First-principles data

HSE06 on r²SCAN geometries gives an O atom (bonded to 2 In and 2 Zn; 3.97 Å from the defect) at interstitial H (charge -1; as H on metal; nearest metals Zn at 1.6 Å, In at 2.1 Å, In at 3.1 Å, In at 3.6 Å and Zn at 3.6 Å) in amorphous In-Zn oxide (In:Zn = 2:1) (remark: such values missed their lab check; a learned potential made the glass; usually not the lowest form at this charge) a NQCC C_Q for ¹⁷O of 2.86 MHz. PBEsol on r²SCAN geometries predicts that an extra Ru atom in H-free amorphous silicon oxycarbide with 9% C (EF at midgap) (remark: not checked against measurements; the glass is a bond-switching model) has an equilibrium charge state of 0.00 e. RPBE at r²SCAN's lattice gives a complex of C on the Si site and a missing N atom in β-N₄Si₃ in P6₃/m, hexagonal (charge -2, C1 symmetry, atom: the defect's C, with 2 N and 1 Si as neighbours) (remark: further local modes may be missing) a highest local vibrational mode (LVM) frequency with only this atom allowed to move of 866 cm⁻¹. r²SCAN ΔSCF on r²SCAN+rVV10 geometries predicts that a Zn atom (in CH3Zn; bonded to C, and to 2 O of the surface) of reacted ZnMe2 (split into CH3Zn (on O) and CH3 (on In)) on clean amorphous InGaZnO₄ (θ = 0.86 nm⁻²) (remark: its lab check passed, but had no case like this; one small patch, and a learned potential made the glass; other products may be lower) has a Zn 2p3/2 binding energy shift relative to the substrate peak of 0.17 eV, a Zn 2p3/2 BE shift from the substrate line (initial-state part only) of 0.22 eV and a relaxation contribution to the Zn 2p3/2 chemical shift with respect to the substrate peak of -0.05 eV. LAK on r²SCAN geometries predicts that an O atom (bonded to 2 In and 1 Ga at 1.84 to 2.23 Å) in non-crystalline In–Ga–Zn oxide with [In]:[Ga]:[Zn] = 4:2:3 (non-defective cell, melt-quench realization 2) (remark: such values missed their lab check; a learned potential made the glass; the sign means little, as η is near 1) has a NQCC C_Q for ¹⁷O of 4.30 MHz. r2SCAN gives an O atom (bonded to 3 Ga; 3.22 Å from the defect) at an O vacancy (charge +2; the missing O was bonded to 1 In, 2 Ga and 1 Zn; nearest metals Ga at 2.4 Å, Zn at 2.5 Å, In at 2.5 Å, Ga at 2.8 Å and Ga at 3.6 Å) in non-crystalline In–Ga–Zn oxide with [In]:[Ga]:[Zn] = 1:2:1 (remark: such values missed their lab check; a learned potential made the glass) a NQCC C_Q for ¹⁷O of 3.39 MHz and a ηQ of 0.76. r²SCAN+rVV10 predicts that the reaction Si-O + H2 → Si-H + H-O of one molecule with one Si-O bond in borophosphosilicate glass with a 3:2:14 molar ratio of boron to phosphorus to silicon (model composition Si₂₈B₆P₄O₇₅) (single reaction site picked for a low TS: breaking bond 1.6 Å, first shell of attacked Si 4 O, first shell of leaving O 2 Si, angle at leaving atom 149°) (remark: not checked against measurements; the glass is a bond-switching model) has an energy of the unreacted molecule adjacent to the bond vs. the isolated molecule and guest-free glass of 0.12 eV. ωB97M(2)//PBE0-D3(BJ) predicts that the gas-phase reaction SiH3(NH2) → SiH2 + NH3 (remark: not checked against measurements) has an enthalpy of reaction at 298 K of 270.0 kJ/mol.